DFT results

* YLuNb2O8 (P2), neutral Nb vacancy (site 2 of 2), 24-atom cell: r2SCAN meta-GGA net spin moment of the cell 5 μB
* O2Si (P6_322), substitutional copper impurity at the silicon site, site fraction 1/12: r2SCAN meta-GGA net spin moment of the cell 3 μB, largest spin moment on one atom 1.150 μB
* AlCoPtTi (R3m), neutral missing titanium atom, supercell of 32 atoms: r2SCAN meta-GGA (remark: doubtful: the moment doesn't fit the electron count, so bands are partly filled on this k-mesh) net spin moment of the cell 0.961 μB, largest spin moment on one atom 1.740 μB
* NbS4Tl3 (I-43m), substitutional mercury impurity at the thallium site, 8.33% Hg doping: r2SCAN meta-GGA net spin moment of the cell 1 μB, largest spin moment on one atom 0.335 μB
* FeSi-type RuSi (P213), Se substituting for Ru, 1 in 16: revPBE0 (remark: doubtful) net spin moment of the cell 0.250 μB, largest spin moment on one atom 0.098 μB
* Cl3CsMn (Pm-3m), neutral oxygen at an interstitial site, supercell of 30 atoms: DFT-LDA net spin moment of the cell 0.000 μB, largest spin moment on one atom 4.651 μB
* PtS (P42/m), Co substituting for Pt (site 3 of 3), 12.5% Co: r2SCAN meta-GGA net spin moment of the cell 1 μB, largest spin moment on one atom 1.137 μB
* orthorhombic ZnSiN2 (Pna21), Pd substituting for Si, 1 in 8: r²SCAN+rVV10 net spin moment of the cell 2 μB, largest spin moment on one atom 0.640 μB
* Ba6Ni5O15 (R32), substitutional iron impurity at the nickel site (site 3 of 3), site fraction 1/5: r2SCAN meta-GGA net spin moment of the cell 4 μB, largest spin moment on one atom 1.815 μB
* CoLaN3 (P-1), neutral missing nitrogen atom (4-fold site), supercell of 30 atoms: r2SCAN meta-GGA net spin moment of the cell 1 μB, largest spin moment on one atom 1.093 μB
* orthorhombic AgCNS (Pnnm), Se substituting for Ag, 1 in 8: EV93 net spin moment of the cell 1 μB, largest spin moment on one atom 0.301 μB
* ClF4K5 (R-3m), neutral missing fluorine atom (site 1 of 2), supercell of 40 atoms: DFT (PBEsol) net spin moment of the cell 1 μB, largest spin moment on one atom 0.021 μB
* Cu2Li2O6Te (C2/m), neutral xenon at an interstitial site, supercell of 33 atoms: optPBE-vdW net spin moment of the cell 0.000 μB, largest spin moment on one atom 0.532 μB
* IO6PbSc (P312), neutral native scandium interstitial, supercell of 27 atoms: optB88-vdW net spin moment of the cell 1 μB, largest spin moment on one atom 0.136 μB
* Ruddlesden-Popper Ba2O4Sn (I4/mmm), substitutional vanadium impurity at the tin site, site fraction 1/5: r²SCAN+D3(BJ)-ATM net spin moment of the cell 1 μB, largest spin moment on one atom 0.854 μB
* BiGaO3 (Pmc2_1), substitutional germanium impurity at the bismuth site, site fraction 1/6: r2SCAN meta-GGA net spin moment of the cell 1 μB, largest spin moment on one atom 0.176 μB
* BaNa2Se4Si (I-42m), neutral antisite selenium on the sodium sublattice, supercell of 32 atoms: r2SCAN meta-GGA net spin moment of the cell 1 μB, largest spin moment on one atom 0.521 μB
* Cu3NbS2Te2 (Cmm2), substitutional chlorine impurity at the tellurium site, site fraction 1/8: r²SCAN+D3(BJ) net spin moment of the cell 1 μB, largest spin moment on one atom 0.538 μB
* ordered In0.875Al0.125As0.375Sb0.625 (P3m1), substitutional tin impurity at the aluminum site, site fraction 1/4: DFT (PBEsol) (remark: doubtful: the moment doesn't fit the electron count, so bands are partly filled on this k-mesh) net spin moment of the cell 0.660 μB, largest spin moment on one atom 0.101 μB
* In5N6Sc (P31m), substitutional carbon impurity at the nitrogen site (site 2 of 3), site fraction 1/18: r2SCAN meta-GGA net spin moment of the cell 1 μB, largest spin moment on one atom 0.370 μB
* HfO6PbSc2 (R3), substitutional cadmium impurity at the scandium site (site 2 of 2), site fraction 1/8: r2SCAN meta-GGA net spin moment of the cell 1 μB, largest spin moment on one atom 0.172 μB
* Ca2MnO6Sb (P2_1/m), substitutional iron impurity at the manganese site, site fraction 1/4: r2SCAN meta-GGA (remark: not the ground state) net spin moment of the cell 17 μB, largest spin moment on one atom 4.013 μB
* LiNbO2 (P6_3/mmc), substitutional scandium impurity at the niobium site, site fraction 1/8: DFT (PBEsol) (remark: doubtful) net spin moment of the cell 0.119 μB, largest spin moment on one atom 0.011 μB
* BaCeN2 (P6_3/mmc), neutral antisite cerium on the barium sublattice, supercell of 32 atoms: DFT (PBEsol) (remark: doubtful: the moment doesn't fit the electron count, so bands are partly filled on this k-mesh) net spin moment of the cell 0.672 μB, largest spin moment on one atom 0.233 μB
* beta-MnO2 (P4_2/mnm), neutral missing manganese atom, supercell of 24 atoms: HSE06 hybrid DFT net spin moment of the cell 3 μB, largest spin moment on one atom 2.495 μB
* CdMgO3Zn (P6_3mc), neutral missing zinc atom, supercell of 48 atoms: r2SCAN meta-GGA net spin moment of the cell 1.986 μB, largest spin moment on one atom 0.500 μB
* ordered BaZr0.5Ti0.5O3 (Fm-3m), substitutional lanthanum impurity at the zirconium site, site fraction 1/4: r2SCAN meta-GGA (remark: doubtful) net spin moment of the cell 1 μB, largest spin moment on one atom 0.098 μB
* wurtzite-stannite Cu2MgS4Si, substitutional manganese impurity at the copper site, site fraction 1/8: WC net spin moment of the cell 4.003 μB, largest spin moment on one atom 3.848 μB
* Hf2TiGeO8 (P2/m), neutral O vacancy (next to 1 Hf and 2 Ti), 24-atom cell: DFT (PBEsol) (remark: doubtful: the moment doesn't fit the electron count, so bands are partly filled on this k-mesh) net spin moment of the cell 1.68 μB, largest spin moment on one atom 0.396 μB
* O4SrW (C2/c), substitutional zirconium impurity at the strontium site, site fraction 1/4: vdW-DF-cx (remark: doubtful: the moment doesn't fit the electron count, so bands are partly filled on this k-mesh) net spin moment of the cell 0.903 μB, largest spin moment on one atom 0.552 μB
* Pt3Se5Te3V (P3m1), substitutional indium impurity at the platinum site (site 3 of 3), site fraction 1/9: HSE06+D3(BJ) net spin moment of the cell 4.127 μB, largest spin moment on one atom 1.976 μB
* stannite Cu2HgSnSe4 (I-42m), Ru substituting for Sn, 1 in 5: MN15 net spin moment of the cell 2 μB, largest spin moment on one atom 0.997 μB